Calculated properties

Compound & Symmetry & System & Theory & Remark & Result \\
\hline
BaAuIn2Si & #107 & (100) slab, 4.6-Å-thick slab & PET-MAD-S 1.6 (machine-learned potential) & - & γ_surf 0.7 J m⁻² \\
HfNi2B2 & #139 & Zr_Hf defect, 1 out of 5 & r2SCAN+SOC & - & near-Fermi-level density of states (DOS, window half-width ≈ 0.4 eV) 0.515 states/eV per atom \\
KH2NiPO5 & Pmn21 & (100) surface, 5.5 Å film & SevenNet-l3i5 (machine-learned potential) & - & γ_surf 0.4 J m⁻² \\
Ir4Rh4Ni & #139 & - & r2SCAN & - & volume per atom 14 A^3/atom \\
Nb2O3 & #15 & Ta_Nb defect, 12.5% Ta-doped & r2SCAN & - & near-Fermi-level density of states (DOS, window half-width ≈ 0.4 eV) 0.240 states/eV per atom \\
Cs4TlCl5 & #79 & - & HSE06 & - & computed direct gap E_g,dir 5.300 eV \\
Bi2OS2 & #67 & Sb_S defect (4-fold site), 1 out of 12 & r2SCAN+D3(BJ) & doubtful & total magnetization of the cell 0.173 μ_B; maximum local spin moment 0.059 μ_B \\
MoRh3Al2 & #123 & - & PBEsol & - & volume per atom 13 A^3/atom \\
GaSn7Si6Ge10 & #1 & pair in the far arrangement & AM05 & doubtful & near-Fermi-level density of states (DOS, window half-width ≈ 0.4 eV) 0.122 states/eV per atom \\
CoCu & #166 & - & HSE06 & doubtful: the cells may be in different spin or electronic states, so their differences needn't come from the stated change & near-Fermi-level density of states (DOS, window half-width ≈ 0.2 eV) 0.336 states/eV per atom; spin polarization near the Fermi level -35.60 % \\
La2IrRhP2O2 & #115 & Mo_Rh defect, 1 out of 4 & r2SCAN+rVV10 & doubtful: it includes the strain energy of another functional's geometry & energy of substitution -0.6 eV \\
Ba5V5O14 & P-3m1 & Nb substituting for V (site 2 of 3), 1 in 5 & AM05 & doubtful: it includes the strain energy of another functional's geometry & energy of substitution 0.3 eV \\
Nb2WTiO8 & #65 & (100) slab, 10.2-Å-thick slab & r2SCAN & - & near-Fermi-level density of states (DOS, window half-width ≈ 0.2 eV) 0.370 states/eV per atom \\
VCr3 & #63 & (001) slab, 4.0-Å-thick slab & optPBE-vdW & - & near-Fermi-level density of states (DOS, window half-width ≈ 0.2 eV) 1.398 states/eV per atom \\
Al2PBi & I-42d & - & HSE06 & - & lattice constant a 5.906 Å; c lattice constant 11.66 Å; D_calc 4.801 g/cm^3; average nearest-neighbor distance 2.477 Å; mean Bi–neighbor distance (4 nearest neighbors) 2.716 Å \\
Ba3LaRuZnO8 & Amm2 & - & r2SCAN & - & total magnetic moment per atom 0.2 μB/atom \\
Cu8Si & #139 & (101) slab, 13.1-Å-thick slab & SOGGA & - & computed band gap E_g 0.0 eV \\
MgZr3Ti2 & #123 & (110) slab, 4.3-Å-thick slab & LDA & - & electron work function 3.2 eV \\
GaAl3PAs3 & P3m1 & neutral Al vacancy (next to 4 As), 32-atom cell & TASK & doubtful: the moment doesn't fit the electron count, so bands are partly filled on this k-mesh & total magnetization of the cell 1.106 μ_B; maximum local spin moment 0.264 μ_B \\
Nb2CrRu & #123 & (110) slab, 4.4-Å-thick slab & mBEEF & - & total magnetic moment per atom 0.4 μB/atom \\
Fe2Al3 & #139 & neutral Al_Fe defect, periodic cell with 25 atoms & r2SCAN & - & mean outward relaxation of the nearest neighbours around the defect 0.136 Å; maximum atomic displacement in the host lattice 0.155 Å \\
Cd2Si2PAs3 & #5 & Ge_P defect, 1 out of 4 & r2SCAN & - & lattice constant a 12.35 Å; lattice parameter b 5.920 Å; c lattice constant 5.843 Å; average distance from the dopant site to its 4 nearest neighbors 2.504 Å; atomic volume change ΔΩ/Ω_0 1.012 % \\
Zr3Mn2Au & P4/mmm & - & PBEsol+DMFT & - & maximum long-time d-shell magnetic moment in the paramagnetic phase 0.402 μ_B; largest instantaneous d-shell moment m_inst 1.896 μ_B; ratio of the quasiparticle effective mass to the band mass 1.308 \\
Y2Au & #62 & Pd_Au defect, 1 out of 8 & PBEsol & - & near-Fermi-level density of states (DOS, window half-width ≈ 0.4 eV) 0.882 states/eV per atom \\